Relaxed structures from a DFT study of interstitial Au at the 90° Shockley partial in Si (Fd-3m)

They can include metastable forms and reference structures, such as a clean host or a free molecule. Learned potentials proposed many of the starting structures, and made any amorphous part.

The defect in the dipole's cell (AuSi576, charge -1), relaxed in r2SCAN:
577
Lattice="18.8433 -18.9121 -0.0004 21.0148 18.9121 -0.0003 0 0 15.3992" pbc="T T T"
Si 16.443 -13.014 0.036
Si 23.082 -12.989 0.04
Si 18.658 -12.218 0.033
Si 25.254 -12.145 0.037
Si 11.91 -9.839 0.009
Si 7.469 -6.656 0.042
Si 9.7 -5.79 0.037
Si 30.651 3.437 0.022
Si 30.682 5.834 0.011
Si 32.914 6.685 0.005
Si 28.482 9.859 0.024
Si 15.173 12.167 0.043
Si 21.764 12.187 0.015
Si 17.354 12.983 0.02
Si 23.975 12.988 0.033
Si 21.008 -16.158 0.085
Si 16.546 -15.375 0.078
Si 9.695 -3.375 0.058
Si 31.896 -2.89 0.116
Si 5.082 -2.753 0.088
Si 38.037 -0.409 0.135
Si 2.549 0.404 0.132
Si 35.809 0.4 0.121
Si 35.342 2.737 0.076
Si 8.641 2.896 0.124
Si 4.338 3.569 0.091
Si 17.268 15.328 0.056
Si 23.889 15.346 0.066
Si 19.444 16.139 0.075
Si 4.785 -0.394 0.224
Si 9.093 0.618 0.519
Si 32.38 -0.649 0.581
Si 11.358 0.628 1.419
Si 15.734 -0.403 1.693
Si 28.881 -0.439 1.745
Si 24.651 0.395 1.732
Si 19.885 -3.558 1.835
Si 13.143 -3.482 1.819
Si 26.458 -3.55 1.849
Si 15.441 -2.75 1.82
Si 22.12 -2.747 1.833
Si 34.451 -0.533 1.778
Si 22.391 -0.396 1.77
Si 17.992 0.388 1.762
Si 18.271 2.738 1.822
Si 24.943 2.743 1.84
Si 11.769 2.911 1.783
Si 20.504 3.544 1.837
Si 13.982 3.597 1.805
Si 14.044 5.937 1.847
Si 13.004 -13.055 1.921
Si 15.265 -9.891 1.92
Si 21.941 -9.851 1.918
Si 28.513 -9.795 1.872
Si 17.498 -9.09 1.912
Si 10.799 -9.028 1.944
Si 24.137 -9.032 1.913
Si 30.73 -6.776 1.876
Si 17.541 -6.72 1.875
Si 24.166 -6.685 1.88
Si 10.819 -6.625 1.95
Si 13.077 -5.864 1.872
Si 19.774 -5.921 1.871
Si 26.374 -5.896 1.867
Si 28.669 -2.794 1.872
Si 27.236 3.485 1.851
Si 34.012 3.47 1.929
Si 20.617 5.904 1.871
Si 27.314 5.864 1.889
Si 16.251 6.702 1.87
Si 22.851 6.693 1.883
Si 9.677 6.801 1.862
Si 16.277 9.045 1.911
Si 22.892 9.054 1.915
Si 11.893 9.819 1.871
Si 25.122 9.843 1.927
Si 18.473 9.852 1.915
Si 20.658 12.964 1.944
Si 17.688 -16.194 2.004
Si 19.876 -15.369 2.005
Si 19.775 -13.013 1.962
Si 15.263 -12.278 1.951
Si 21.972 -12.206 1.959
Si 32.918 -6.005 1.989
Si 6.317 -5.889 1.972
Si 6.251 -3.517 2.007
Si 35.032 -2.804 1.996
Si 8.47 -2.652 2.019
Si 1.508 -0.41 2.04
Si 39.15 0.379 2.027
Si 31.701 2.646 2.006
Si 5.435 2.764 2.026
Si 7.562 3.66 2.036
Si 7.501 5.992 1.966
Si 29.571 6.634 1.951
Si 29.592 9.035 1.95
Si 18.445 12.206 1.952
Si 25.106 12.212 1.957
Si 20.578 15.306 1.973
Si 22.762 16.136 1.996
Si 32.889 -3.683 2.065
Si 31.049 0.345 2.212
Si 5.82 0.418 2.191
Si 8.095 -0.313 2.379
Si 12.371 -0.309 3.414
Si 14.661 0.401 3.592
Si 27.788 0.354 3.646
Si 12.023 -2.652 3.736
Si 19.066 -0.411 3.693
Si 25.577 -0.4 3.713
Si 21.317 0.399 3.705
Si 33.769 0.726 3.74
Si 14.986 2.746 3.722
Si 17.208 3.534 3.75
Si 10.767 3.761 3.733
Si 18.606 -9.891 3.839
Si 25.216 -9.828 3.841
Si 14.151 -9.071 3.837
Si 20.824 -9.08 3.835
Si 27.412 -9.049 3.799
Si 14.187 -6.686 3.8
Si 20.861 -6.718 3.801
Si 27.414 -6.729 3.79
Si 29.631 -6.045 3.791
Si 16.44 -5.918 3.793
Si 23.073 -5.907 3.798
Si 29.638 -3.739 3.786
Si 16.542 -3.553 3.751
Si 23.171 -3.551 3.766
Si 18.801 -2.763 3.756
Si 25.385 -2.756 3.762
Si 28.294 2.681 3.813
Si 21.587 2.751 3.761
Si 23.844 3.541 3.771
Si 17.314 5.891 3.79
Si 23.954 5.903 3.805
Si 10.773 6.066 3.775
Si 12.99 6.748 3.775
Si 19.528 6.694 3.801
Si 26.206 6.676 3.82
Si 12.995 9.07 3.798
Si 19.565 9.053 3.835
Si 26.244 9.054 3.85
Si 15.198 9.832 3.845
Si 21.784 9.838 3.846
Si 21.003 -16.169 3.934
Si 16.44 -15.503 3.898
Si 16.399 -13.101 3.873
Si 23.074 -13.001 3.888
Si 18.618 -12.262 3.874
Si 25.245 -12.162 3.885
Si 11.908 -9.863 3.865
Si 7.471 -6.658 3.893
Si 9.701 -5.792 3.887
Si 9.697 -3.376 3.909
Si 5.079 -2.753 3.945
Si 35.11 2.757 3.884
Si 30.622 3.413 3.946
Si 4.333 3.559 3.941
Si 30.668 5.814 3.906
Si 32.912 6.65 3.873
Si 28.482 9.857 3.878
Si 15.179 12.164 3.9
Si 21.761 12.195 3.88
Si 17.348 13.018 3.881
Si 23.974 12.989 3.889
Si 23.886 15.347 3.926
Si 17.289 15.38 3.931
Si 19.516 16.067 3.924
Si 31.756 -2.85 3.973
Si 38.26 -0.523 3.964
Si 2.506 0.388 4.016
Si 8.643 2.897 3.974
Si 4.759 -0.396 4.094
Au 36.14 0.404 4.173
Si 31.138 -0.597 4.396
Si 9.098 0.619 4.369
Si 11.362 0.629 5.269
Si 28.927 -0.656 5.398
Si 15.735 -0.403 5.543
Si 17.995 0.385 5.614
Si 24.564 0.411 5.646
Si 11.769 2.911 5.632
Si 28.511 -9.796 5.721
Si 30.726 -6.782 5.724
Si 17.545 -6.713 5.722
Si 24.137 -6.717 5.728
Si 26.338 -5.952 5.713
Si 13.079 -5.866 5.721
Si 19.775 -5.918 5.722
Si 19.881 -3.558 5.688
Si 26.381 -3.623 5.691
Si 13.145 -3.483 5.669
Si 28.582 -2.939 5.685
Si 15.443 -2.751 5.67
Si 22.111 -2.75 5.691
Si 22.337 -0.395 5.656
Si 18.271 2.735 5.672
Si 24.919 2.753 5.71
Si 20.504 3.542 5.69
Si 27.208 3.508 5.735
Si 13.982 3.598 5.654
Si 14.043 5.937 5.696
Si 20.617 5.902 5.722
Si 16.251 6.699 5.721
Si 22.851 6.691 5.735
Si 9.678 6.8 5.712
Si 11.894 9.814 5.723
Si 17.673 -16.2 5.822
Si 19.865 -15.376 5.843
Si 13.05 -12.998 5.819
Si 19.764 -13.021 5.803
Si 15.295 -12.244 5.788
Si 21.961 -12.218 5.803
Si 15.28 -9.869 5.762
Si 21.926 -9.866 5.765
Si 17.508 -9.078 5.758
Si 24.12 -9.057 5.761
Si 10.8 -9.032 5.796
Si 10.82 -6.628 5.8
Si 32.9 -5.966 5.811
Si 6.319 -5.89 5.824
Si 34.962 -2.736 5.833
Si 27.303 5.879 5.757
Si 7.5 5.991 5.816
Si 29.563 6.642 5.822
Si 16.277 9.041 5.762
Si 29.591 9.04 5.81
Si 22.893 9.052 5.767
Si 25.123 9.842 5.779
Si 18.472 9.852 5.763
Si 18.442 12.207 5.797
Si 25.109 12.211 5.809
Si 20.654 12.968 5.821
Si 32.835 -3.628 5.883
Si 6.254 -3.518 5.858
Si 8.473 -2.652 5.869
Si 34.468 -0.411 5.912
Si 39.114 0.37 5.926
Si 31.898 2.66 5.861
Si 5.437 2.764 5.876
Si 34.099 3.56 5.852
Si 7.563 3.66 5.886
Si 20.575 15.311 5.866
Si 22.759 16.139 5.864
Si 1.489 -0.41 5.969
Si 5.827 0.419 6.041
Si 8.1 -0.313 6.227
Si 32.211 0.321 6.231
Si 12.372 -0.308 7.265
Si 27.982 0.3 7.373
Si 14.663 0.401 7.444
Si 25.699 -0.407 7.506
Si 27.413 -6.734 7.641
Si 29.632 -6.051 7.643
Si 16.443 -5.918 7.643
Si 29.63 -3.747 7.624
Si 16.541 -3.553 7.603
Si 23.178 -3.544 7.621
Si 18.799 -2.764 7.611
Si 25.396 -2.754 7.61
Si 12.025 -2.652 7.585
Si 19.049 -0.41 7.559
Si 21.29 0.403 7.584
Si 28.355 2.649 7.626
Si 14.985 2.747 7.572
Si 21.578 2.753 7.62
Si 17.207 3.531 7.6
Si 23.834 3.549 7.637
Si 10.767 3.76 7.583
Si 17.313 5.887 7.639
Si 10.771 6.066 7.625
Si 12.99 6.745 7.626
Si 19.526 6.693 7.649
Si 12.993 9.066 7.649
Si 16.544 -15.379 7.745
Si 16.44 -13.017 7.72
Si 23.073 -12.999 7.735
Si 18.654 -12.222 7.723
Si 25.245 -12.163 7.734
Si 18.623 -9.861 7.689
Si 11.911 -9.848 7.725
Si 25.214 -9.83 7.691
Si 14.158 -9.068 7.685
Si 20.837 -9.065 7.686
Si 27.411 -9.052 7.651
Si 7.471 -6.655 7.746
Si 14.19 -6.685 7.65
Si 20.869 -6.706 7.652
Si 23.081 -5.901 7.65
Si 9.703 -5.792 7.738
Si 35.331 2.759 7.746
Si 30.691 5.79 7.746
Si 23.949 5.909 7.664
Si 26.2 6.686 7.681
Si 32.918 6.673 7.741
Si 19.565 9.051 7.682
Si 26.242 9.062 7.707
Si 15.19 9.843 7.684
Si 21.784 9.832 7.699
Si 28.482 9.861 7.734
Si 15.159 12.18 7.727
Si 21.765 12.185 7.736
Si 17.333 13.012 7.717
Si 23.976 12.988 7.739
Si 21.003 -16.163 7.778
Si 9.698 -3.376 7.759
Si 31.752 -2.858 7.829
Si 5.084 -2.752 7.797
Si 37.931 -0.405 7.798
Si 35.64 0.4 7.786
Si 8.642 2.897 7.824
Si 30.687 3.37 7.77
Si 4.334 3.562 7.788
Si 23.893 15.346 7.777
Si 17.232 15.37 7.752
Si 19.42 16.151 7.761
Si 2.554 0.403 7.879
Si 4.79 -0.394 7.954
Si 9.098 0.62 8.219
Si 31.235 -0.589 8.258
Si 11.361 0.629 9.119
Si 29.013 -0.623 9.225
Si 15.73 -0.404 9.398
Si 19.888 -3.553 9.541
Si 26.413 -3.599 9.539
Si 13.145 -3.483 9.52
Si 28.623 -2.909 9.53
Si 15.442 -2.751 9.522
Si 22.122 -2.745 9.543
Si 22.394 -0.395 9.491
Si 17.985 0.387 9.475
Si 24.655 0.396 9.457
Si 18.264 2.737 9.525
Si 24.948 2.743 9.547
Si 11.769 2.913 9.483
Si 20.495 3.545 9.543
Si 13.981 3.6 9.506
Si 14.041 5.941 9.549
Si 15.309 -12.228 9.644
Si 15.285 -9.856 9.616
Si 21.936 -9.855 9.617
Si 28.513 -9.794 9.573
Si 17.516 -9.069 9.611
Si 24.131 -9.046 9.612
Si 30.733 -6.779 9.577
Si 17.55 -6.705 9.575
Si 24.152 -6.704 9.579
Si 13.08 -5.865 9.572
Si 19.782 -5.912 9.574
Si 26.356 -5.934 9.564
Si 27.248 3.48 9.555
Si 20.613 5.903 9.573
Si 27.32 5.861 9.592
Si 16.249 6.702 9.565
Si 22.845 6.694 9.589
Si 9.678 6.802 9.563
Si 16.274 9.045 9.6
Si 22.891 9.053 9.621
Si 11.897 9.816 9.575
Si 25.119 9.849 9.631
Si 18.471 9.853 9.606
Si 18.439 12.209 9.633
Si 20.642 12.994 9.65
Si 17.688 -16.157 9.682
Si 19.885 -15.362 9.694
Si 13.076 -13.022 9.655
Si 19.776 -13.006 9.655
Si 21.973 -12.209 9.655
Si 10.802 -9.025 9.651
Si 10.821 -6.623 9.653
Si 32.913 -5.97 9.663
Si 6.317 -5.884 9.674
Si 32.853 -3.635 9.727
Si 6.255 -3.515 9.709
Si 34.991 -2.755 9.695
Si 8.474 -2.649 9.72
Si 39.042 0.397 9.707
Si 31.942 2.651 9.721
Si 5.437 2.766 9.726
Si 34.166 3.518 9.677
Si 7.563 3.662 9.737
Si 7.5 5.993 9.666
Si 29.58 6.625 9.66
Si 29.599 9.031 9.655
Si 25.107 12.216 9.661
Si 20.545 15.35 9.678
Si 22.743 16.144 9.695
Si 1.436 -0.407 9.753
Si 34.625 -0.405 9.781
Si 5.839 0.424 9.901
Si 8.109 -0.31 10.085
Si 32.333 0.313 10.086
Si 12.371 -0.309 11.115
Si 28.047 0.315 11.223
Si 14.657 0.401 11.294
Si 12.025 -2.652 11.436
Si 19.072 -0.409 11.403
Si 25.752 -0.4 11.355
Si 21.328 0.399 11.42
Si 14.984 2.747 11.423
Si 10.768 3.763 11.435
Si 18.632 -9.851 11.541
Si 25.22 -9.824 11.542
Si 14.162 -9.061 11.539
Si 20.847 -9.056 11.538
Si 27.417 -9.044 11.503
Si 14.192 -6.68 11.502
Si 20.88 -6.697 11.504
Si 27.425 -6.723 11.493
Si 29.645 -6.037 11.496
Si 16.445 -5.913 11.495
Si 23.094 -5.891 11.501
Si 29.656 -3.731 11.474
Si 16.544 -3.55 11.454
Si 23.198 -3.534 11.471
Si 18.804 -2.761 11.462
Si 25.421 -2.743 11.459
Si 28.385 2.662 11.469
Si 21.585 2.752 11.462
Si 17.203 3.537 11.451
Si 23.843 3.539 11.47
Si 17.31 5.895 11.488
Si 23.953 5.9 11.504
Si 10.772 6.069 11.477
Si 19.524 6.696 11.498
Si 26.203 6.678 11.513
Si 12.988 6.753 11.48
Si 12.992 9.077 11.507
Si 19.562 9.054 11.528
Si 26.244 9.056 11.547
Si 15.197 9.831 11.531
Si 21.778 9.846 11.543
Si 21.001 -16.16 11.631
Si 16.558 -15.356 11.609
Si 16.453 -12.997 11.577
Si 23.075 -12.996 11.588
Si 18.667 -12.21 11.576
Si 25.247 -12.158 11.586
Si 11.92 -9.854 11.569
Si 7.472 -6.653 11.59
Si 9.701 -5.786 11.586
Si 9.699 -3.374 11.608
Si 5.074 -2.75 11.641
Si 38.02 -0.397 11.647
Si 35.79 0.416 11.619
Si 35.361 2.761 11.604
Si 30.728 3.373 11.622
Si 4.334 3.563 11.64
Si 30.707 5.793 11.594
Si 32.94 6.659 11.58
Si 28.481 9.864 11.571
Si 15.177 12.161 11.57
Si 21.753 12.205 11.573
Si 17.351 12.995 11.567
Si 23.968 12.996 11.586
Si 17.265 15.347 11.602
Si 23.877 15.355 11.619
Si 19.443 16.151 11.609
Si 31.795 -2.885 11.686
Si 2.495 0.396 11.695
Si 8.644 2.9 11.675
Si 4.753 -0.393 11.783
Si 31.393 -0.606 12.14
Si 9.11 0.624 12.07
Si 11.367 0.632 12.97
Si 29.122 -0.59 13.07
Si 15.732 -0.403 13.244
Si 22.416 -0.392 13.339
Si 17.99 0.388 13.313
Si 24.687 0.396 13.306
Si 11.772 2.914 13.333
Si 28.517 -9.785 13.427
Si 17.554 -6.702 13.425
Si 24.168 -6.69 13.431
Si 30.737 -6.748 13.442
Si 13.08 -5.864 13.423
Si 19.786 -5.908 13.424
Si 26.376 -5.912 13.416
Si 26.448 -3.574 13.39
Si 13.145 -3.482 13.37
Si 19.896 -3.549 13.39
Si 28.666 -2.866 13.379
Si 15.442 -2.75 13.371
Si 22.132 -2.741 13.391
Si 18.269 2.739 13.372
Si 24.947 2.746 13.386
Si 20.502 3.546 13.388
Si 27.235 3.494 13.382
Si 13.983 3.6 13.356
Si 14.044 5.939 13.397
Si 20.615 5.905 13.42
Si 27.313 5.871 13.431
Si 16.249 6.704 13.419
Si 22.849 6.691 13.43
Si 9.68 6.809 13.415
Si 11.896 9.839 13.434
Si 17.687 -16.157 13.548
Si 13.089 -13.014 13.507
Si 19.778 -13.004 13.511
Si 15.317 -12.219 13.501
Si 21.976 -12.203 13.508
Si 15.289 -9.849 13.469
Si 21.942 -9.848 13.469
Si 17.52 -9.065 13.463
Si 10.8 -9.019 13.488
Si 24.139 -9.034 13.464
Si 10.82 -6.619 13.497
Si 32.94 -5.999 13.506
Si 6.317 -5.889 13.519
Si 35.035 -2.76 13.533
Si 34.189 3.527 13.535
Si 7.503 5.998 13.518
Si 29.567 6.651 13.486
Si 16.275 9.048 13.457
Si 29.593 9.047 13.492
Si 22.892 9.051 13.46
Si 18.474 9.846 13.458
Si 25.121 9.843 13.474
Si 18.446 12.196 13.488
Si 25.106 12.212 13.503
Si 20.644 12.993 13.503
Si 20.549 15.348 13.537
Si 19.885 -15.36 13.552
Si 32.912 -3.677 13.567
Si 6.253 -3.517 13.552
Si 8.471 -2.651 13.566
Si 1.448 -0.404 13.618
Si 34.816 -0.385 13.566
Si 39.06 0.399 13.591
Si 31.973 2.669 13.585
Si 5.437 2.768 13.575
Si 7.563 3.665 13.586
Si 22.745 16.145 13.551
Si 5.833 0.423 13.726
Si 8.104 -0.312 13.919
Si 32.593 0.364 13.864
Si 12.371 -0.308 14.966
Si 28.114 0.336 15.085
Si 14.66 0.402 15.143
Si 19.065 -0.409 15.244
Si 25.794 -0.398 15.205
Si 27.452 -6.684 15.347
Si 16.443 -5.916 15.345
Si 23.095 -5.888 15.35
Si 16.543 -3.551 15.302
Si 23.206 -3.531 15.318
Si 18.801 -2.761 15.306
Si 12.022 -2.652 15.285
Si 25.435 -2.737 15.309
Si 21.316 0.401 15.253
Si 14.986 2.747 15.272
Si 28.352 2.692 15.297
Si 21.588 2.753 15.309
Si 17.207 3.536 15.3
Si 23.848 3.542 15.317
Si 10.767 3.759 15.283
Si 17.313 5.893 15.339
Si 10.772 6.065 15.325
Si 12.99 6.745 15.326
Si 19.527 6.695 15.35
Si 18.628 -9.858 15.393
Si 25.232 -9.807 15.393
Si 14.157 -9.065 15.39
Si 20.843 -9.058 15.389
Si 27.431 -9.015 15.354
Si 14.191 -6.683 15.353
Si 20.879 -6.699 15.353
Si 29.666 -5.947 15.359
Si 29.697 -3.608 15.353
Si 23.954 5.904 15.352
Si 26.206 6.675 15.365
Si 12.995 9.067 15.35
Si 19.564 9.053 15.383
Si 26.243 9.055 15.397
Si 15.196 9.834 15.39
Si 21.785 9.833 15.388
